Simulation summary

Cl-covered Si(001)-2×1, reaction GeCl2(g) + Cl* → GeCl3* (insertion in a surface bond) at a surface Ge atom next to Ge, 2.36 nm² cell; ωB97M-V//r²SCAN+rVV10 (remark: not checked against measurements); energy barrier measured from the adsorbed state 0.84 eV; ETS − E(separated reactants) 0.44 eV; reverse barrier height Eb,rev 1.11 eV; effective energy barrier (largest climb from any state to any later state on the path) 0.84 eV
180° domain boundary on (10-10) in wurtzite AlN, zigzag-type domain wall, IDB* configuration, strained biaxially by +1% transverse to the polar axis; r²SCAN+rVV10; mean bond distance around Al atoms in the domain interior 1.899 Å; Al mean bond length (domain wall) 1.894 Å; d_mean(Al) at the domain-wall-motion transition state 1.909 Å
amorphous Si3N4 with 4.3 NH2 and 4.3 NH per nm², reaction N-H* + Si2H6 → N-SiH3* + SiH4, 1.16 nm² cell, gas at 10 Pa; transition-state theory on rev-vdW-DF2//r²SCAN+rVV10 (remark: this method missed its lab check on sticking probabilities; a lower path may exist; its edge-sharing tetrahedra may be unusually reactive; one patch of a glass that a learned potential made; the slab has a lower form; with estimated vibrations); Arrhenius activation energy for reaction from the adsorbed state (250 °C) 1.27 eV; log10 k_fwd (k_fwd in s⁻¹, adsorbed reactant) at 250 °C 0.5; log10(k_rev/s⁻¹) at 250 °C -4.2; base-10 logarithm of the reactive sticking coefficient, 250 °C -12.1
wurtzite GaN (P63mc), H on N's site, neutral, H relaxed off the site, like an interstitial beside a vacancy, averaged over directions; r²SCAN + T-matrix and Boltzmann transport (remark: this method missed its lab check; rough, as it's largely extrapolated to long waves); 300 K lattice thermal conductivity at a defect density of 1E21 cm-3 23.9 W/(m K)
gaseous SiCl2(SH), name: dichloro(sulfanyl)silicon; binary-encounter-Bethe (BEB) theory on Hartree-Fock orbitals with an ωB97M-V threshold (remark: not checked against measurements); ionization rate constant Kiz for Maxwellian electrons at Te = 2 eV 3.7e-16 m³/s; ionization rate constant Kiz for Maxwellian electrons at Te = 3 eV 2.8e-15 m³/s; ionization rate constant Kiz for Maxwellian electrons at Te = 5 eV 1.8e-14 m³/s; ionization rate constant Kiz for Maxwellian electrons at Te = 10 eV 9.3e-14 m³/s
substitutional nitrogen impurity (N_O) in low-density (5.53 g cm⁻³) amorphous InGaZnO4, at an O site originally bonded to Ga at 1.88 Å, Zn at 1.99 Å, Ga at 2.02 Å, In at 2.31 Å; DD-PBE0 (remark: a learned potential made the glass; not checked against measurements, and a related check on crystals missed; one site in one model); charge-state transition level (+/-) under the CBM 1.23 eV; charge-state transition level (+/-) referenced to the VBM 2.39 eV
P→Al substitution (P in place of Al) at the Σ3 (112)[1-10] symmetric tilt GB in CsCl-structure IrAl, 1 solute atom per 0.88 nm²; RPBE (remark: not checked against measurements); solute segregation energy to the energetically preferred site from a substitutional site in bulk IrAl (negative if bound) -0.88 eV
hafnon (HfSiO4), hydrogen at an interstitial site next to substitutional boron on the silicon site, lowest formation energy configuration for each q; DD-r²SCAN (remark: not checked against measurements); relaxation volume of the defect with charge +1, electron chemical potential at the VBM -3.2 Å3; relaxation volume in charge state +1 with the Fermi level at the conduction band minimum 0.7 Å3